First-principles data

[r2SCAN meta-GGA] alpha-gallium nitride, complex formed by an O-on-N substitution and a B-on-Ga substitution, charge state +1, Cs symmetry: average distance between the defect B atom and 3 neighboring N atoms = 1.532 Å, average distance between the defect O atom and 3 neighboring Ga atoms = 1.929 Å, net spin magnetic moment = 0 Bohr magnetons